DFT results

Crystal; Case; Method; Remark; Result
amorphous SiO2 slab bearing 4.1 OH per square nanometer of surface; "band of the Si-O stretch of OH bonded to Si (mixed with the bend of OH bonded to Si; motion of the slab's own bonds; the higher in wavenumber of 2 such; one mode per cell) at the reacting site before the step O-H* + SiMe2(NMe2)2 → O-SiMe(NMe2)2* + CH4, 1.5 nm² cell"; DFT (PBEsol); "not checked against measurements; one small patch, and a learned potential made the glass; rough, from few k-points"; in-plane infrared intensity Ix + Iy per cell 41 km/mol
2×1-reconstructed (100) face of silicon with one hydrogen atom chemisorbed on every dimer atom; band of the symmetric C-H stretch of CH2 bonded to two C (one mode per cell) at the reacting site after the step Si-H* + Ru(EtCp)(dmpd) → Si-Ru(EtCp)* + Hdmpd (dmpd = 2,4-dimethylpentadienyl), 1.2 nm² cell; DFT (PBEsol); "not checked against measurements; the product may have lower forms"; infrared band strength per cell for out-of-plane polarisation 10 km/mol
amorphous InGaZnO4 with 6.9 OH per nm²; band of the O-H stretch of OH bonded to Ga (one mode per cell) at the reacting site after the step O-SiH3* + H2O → O-SiH2(OH)* + H2 (earlier: SiH3(NiPr2) binds at O-H and loses NiPr2 as HNiPr2), 1.2 nm² cell; rev-vdW-DF2; "not checked against measurements; one small patch, and a learned potential made the glass; the product may have lower forms"; infrared band strength per cell for out-of-plane polarisation 1.6 km/mol